crystal, method, remark, result
"NaTa0.25Nb0.75O3/SrTi0.75Ge0.25O3 heterojunction, coherently strained to (001)-oriented NaTa0.25Nb0.75O3", a dielectric-dependent hybrid + spin-orbit coupling, this method failed a lab check: barrier for electrons, conduction band step from the first layer to the second layer 0.347 eV
In0.875Ga0.125As/In0.3125Al0.6875Sb on InAs(001), HSE06 + spin-orbit coupling, -, conduction band step from the first layer to the second layer 1.35 eV; valence band step from the second layer to the first layer -0.425 eV; calculated energy gap of the first layer 0.256 eV; calculated energy gap of the second layer 1.18 eV
"In0.25Al0.125Ga0.625As/Al0.1875Ga0.8125As0.75P0.25 heterojunction, coherently strained to (001)-oriented GaAs", HSE06 + spin-orbit coupling, -, conduction band step from the first layer to the second layer 0.361 eV; valence band step from the second layer to the first layer 0.215 eV; calculated energy gap of the first layer 1.16 eV; calculated energy gap of the second layer 1.73 eV
"AlGaAs (Al content 62.5%)/In0.1875Ga0.8125As0.5625P0.4375 heterojunction, coherently strained to (001)-oriented GaAs", HSE06 + spin-orbit coupling, -, conduction band step from the first layer to the second layer -0.247 eV; valence band step from the second layer to the first layer -0.185 eV; calculated energy gap of the first layer 1.95 eV; calculated energy gap of the second layer 1.52 eV
ZnSe/MgS0.875Te0.125 on GaAs(001), HSE06 + spin-orbit coupling, -, conduction band step from the first layer to the second layer 0.499 eV; valence band step from the second layer to the first layer 0.584 eV; calculated energy gap of the first layer 2.32 eV; calculated energy gap of the second layer 3.40 eV
"BaGeO3/KNbO3 heterojunction, coherently strained to (001)-oriented KNbO3", a dielectric-dependent hybrid + spin-orbit coupling, this method failed a lab check: barrier for electrons, conduction band step from the first layer to the second layer 1.04 eV
"SrGeO3/NaTaO3 heterojunction, coherently strained to (001)-oriented SrGeO3", a dielectric-dependent hybrid + spin-orbit coupling, this method failed a lab check: barrier for electrons, conduction band step from the first layer to the second layer 1.51 eV
"ZnO/CdZnO (Cd content 25%) heterojunction, coherently strained to (0001)-oriented In0.25Ga0.75N", HSE06 + spin-orbit coupling, -, conduction band step from the first layer to the second layer -0.500 eV; calculated energy gap of the first layer 2.48 eV; calculated energy gap of the second layer 1.88 eV
"InAlAs (In content 81.25%)/AlSb heterojunction, coherently strained to (001)-oriented InAs", HSE06 + spin-orbit coupling, -, conduction band step from the first layer to the second layer 1.12 eV; valence band step from the second layer to the first layer -0.294 eV; calculated energy gap of the first layer 0.589 eV; calculated energy gap of the second layer 1.42 eV
"In0.3125Ga0.6875As0.625P0.375/AlAs heterojunction, coherently strained to (001)-oriented GaAs", HSE06 + spin-orbit coupling, -, conduction band step from the first layer to the second layer 0.187 eV; valence band step from the second layer to the first layer 0.472 eV; calculated energy gap of the first layer 1.31 eV; calculated energy gap of the second layer 1.97 eV
"Al0.4375Ga0.5625P0.6875Sb0.3125/In0.4375Ga0.5625As0.9375P0.0625 heterojunction, coherently strained to (001)-oriented GaAs", HSE06 + spin-orbit coupling, -, conduction band step from the first layer to the second layer -0.534 eV; valence band step from the second layer to the first layer -0.107 eV; calculated energy gap of the first layer 1.51 eV; calculated energy gap of the second layer 0.868 eV
In0.5Al0.5As/In0.9375Al0.0625P on InP(001), HSE06 + spin-orbit coupling, -, conduction band step from the first layer to the second layer -0.140 eV; valence band step from the second layer to the first layer 0.194 eV; calculated energy gap of the first layer 1.43 eV; calculated energy gap of the second layer 1.48 eV
"CdTe/ZnCdTe (Zn content 43.75%) heterojunction, coherently strained to (001)-oriented CdTe", HSE06 + spin-orbit coupling, -, conduction band step from the first layer to the second layer 0.145 eV; valence band step from the second layer to the first layer -0.0896 eV; calculated energy gap of the first layer 1.27 eV; calculated energy gap of the second layer 1.32 eV
Cd0.4375Mg0.5625S0.4375Se0.5625/Hg0.625Mg0.375S0.9375Te0.0625 on InP(001), HSE06 + spin-orbit coupling, -, conduction band step from the first layer to the second layer -0.977 eV; valence band step from the second layer to the first layer -0.362 eV; calculated energy gap of the first layer 2.73 eV; calculated energy gap of the second layer 1.40 eV
"BaSnO3/PbHfO3 heterojunction, coherently strained to (001)-oriented BaHf0.5Ti0.5O3", a dielectric-dependent hybrid + spin-orbit coupling, this method failed a lab check: barrier for electrons, conduction band step from the first layer to the second layer 1.56 eV
Al0.25Ga0.75Sb/Al0.6875Ga0.3125Sb on Al0.25Ga0.75Sb(001), HSE06 + spin-orbit coupling, -, conduction band step from the first layer to the second layer 0.294 eV; valence band step from the second layer to the first layer 0.192 eV; calculated energy gap of the first layer 0.872 eV; calculated energy gap of the second layer 1.36 eV
"Ge/AlGaAs (Al content 75%) heterojunction, coherently strained to (110)-oriented Ge", HSE06 + spin-orbit coupling, this method failed a lab check: barrier for electrons, conduction band step from the first layer to the second layer 0.145 eV
"Ca0.5Pb0.5SnO3/KTaO3 heterojunction, coherently strained to (001)-oriented SrSnO3", a dielectric-dependent hybrid + spin-orbit coupling, this method failed a lab check: barrier for electrons, conduction band step from the first layer to the second layer -0.235 eV
"Si/SiGe (Ge content 56.25%) heterojunction, coherently strained to (001)-oriented Ge", HSE06 + spin-orbit coupling, -, conduction band step from the first layer to the second layer 0.497 eV; valence band step from the second layer to the first layer -0.266 eV; calculated energy gap of the first layer 0.469 eV; calculated energy gap of the second layer 0.699 eV
"InP/Hg0.3125Cd0.6875S0.9375Se0.0625 heterojunction, coherently strained to (110)-oriented InP", HSE06 + spin-orbit coupling, this method failed a lab check: barrier for electrons, conduction band step from the first layer to the second layer -0.532 eV
"β-Ga2O3/β-AlIn0.5Ga0.5O3 heterojunction, coherently strained to (010)-oriented β-Al0.25Ga1.75O3", a dielectric-dependent hybrid + spin-orbit coupling, -, conduction band step from the first layer to the second layer 0.0223 eV; calculated energy gap of the first layer 5.11 eV; calculated energy gap of the second layer 5.16 eV
Al0.5625Ga0.4375As/GaAs on Al0.9375Ga0.0625As(001), HSE06 + spin-orbit coupling, -, conduction band step from the first layer to the second layer -0.337 eV; valence band step from the second layer to the first layer -0.339 eV; calculated energy gap of the first layer 1.95 eV; calculated energy gap of the second layer 1.27 eV
"In0.5Al0.5As0.375P0.625/AlGaAs (Al content 87.5%) heterojunction, coherently strained to (001)-oriented GaAs", HSE06 + spin-orbit coupling, -, conduction band step from the first layer to the second layer -0.0484 eV; valence band step from the second layer to the first layer 0.0157 eV; calculated energy gap of the first layer 2.00 eV; calculated energy gap of the second layer 1.96 eV
Al0.75Ga0.25As/Al0.25Ga0.75As0.625Sb0.375 on GaAs(001), HSE06 + spin-orbit coupling, -, conduction band step from the first layer to the second layer 0.0896 eV; valence band step from the second layer to the first layer -0.871 eV; calculated energy gap of the first layer 1.96 eV; calculated energy gap of the second layer 1.18 eV
"AlAsSb (Sb content 31.25%)/Al0.9375Ga0.0625P0.625Sb0.375 heterojunction, coherently strained to (001)-oriented GaAs", HSE06 + spin-orbit coupling, -, conduction band step from the first layer to the second layer -0.0493 eV; valence band step from the second layer to the first layer 0.0854 eV; calculated energy gap of the first layer 1.29 eV; calculated energy gap of the second layer 1.33 eV
"InP/In0.0625Al0.75Ga0.1875As heterojunction, coherently strained to (110)-oriented In0.0625Al0.75Ga0.1875As", HSE06 + spin-orbit coupling, -, conduction band step from the first layer to the second layer 0.390 eV; valence band step from the second layer to the first layer 0.167 eV; calculated energy gap of the first layer 1.39 eV; calculated energy gap of the second layer 1.95 eV
"In0.1875Al0.0625Ga0.75As/Al0.125Ga0.875As0.9375Sb0.0625 heterojunction, coherently strained to (001)-oriented GaAs", HSE06 + spin-orbit coupling, -, conduction band step from the first layer to the second layer 0.187 eV; valence band step from the second layer to the first layer 2.09e-05 eV; calculated energy gap of the first layer 1.12 eV; calculated energy gap of the second layer 1.31 eV
"In0.3125Al0.125Ga0.5625Sb/In0.3125Al0.25Ga0.4375Sb heterojunction, coherently strained to (001)-oriented In0.3125Ga0.6875Sb", HSE06 + spin-orbit coupling, -, conduction band step from the first layer to the second layer 0.123 eV; valence band step from the second layer to the first layer 0.0509 eV; calculated energy gap of the first layer 0.490 eV; calculated energy gap of the second layer 0.664 eV
"ZnCdSe (Zn content 31.25%)/CdMgS (Cd content 75%) heterojunction, coherently strained to (001)-oriented InP", HSE06 + spin-orbit coupling, -, conduction band step from the first layer to the second layer 0.231 eV; valence band step from the second layer to the first layer 0.749 eV; calculated energy gap of the first layer 1.56 eV; calculated energy gap of the second layer 2.54 eV
"InGaP (In content 50%)/In0.25Al0.75As0.5P0.5 heterojunction, coherently strained to (001)-oriented GaAs", HSE06 + spin-orbit coupling, -, conduction band step from the first layer to the second layer -0.0378 eV; valence band step from the second layer to the first layer 0.136 eV; calculated energy gap of the first layer 1.94 eV; calculated energy gap of the second layer 2.04 eV
"KNbO3/Ba0.5Pb0.5TiO3 heterojunction, coherently strained to (001)-oriented K0.5Na0.5TaO3", a dielectric-dependent hybrid + spin-orbit coupling, this method failed a lab check: barrier for electrons, conduction band step from the first layer to the second layer 0.419 eV
"InGaAs (In content 50%)/In0.75Al0.125Ga0.125As0.3125P0.6875 heterojunction, coherently strained to (001)-oriented InP", HSE06 + spin-orbit coupling, -, conduction band step from the first layer to the second layer 0.316 eV; valence band step from the second layer to the first layer 0.306 eV; calculated energy gap of the first layer 0.652 eV; calculated energy gap of the second layer 1.27 eV